DFT results

r2SCAN+rVV10 predicts that Cs2CaPuI6 (Fm-3m) has a net magnetic moment of 0.60 μB per atom.
r2SCAN predicts that tetragonal CeCuOSe (#129) has a net magnetic moment of 0.25 μB per atom.